Simulation summary

Cd1 Mg2 O6 Zn3 in No. 156 | PBEsol | calculated band gap 1.32 eV
Hf1 N2 Zn1 in No. 156, at 10 GPa | HSE06 | calculated band gap 3.42 eV
ilmenite-type LiAsO3 | TM | calculated band gap 3.90 eV
YAgCu in I4mm | HSE12s | calculated band gap 0.00 eV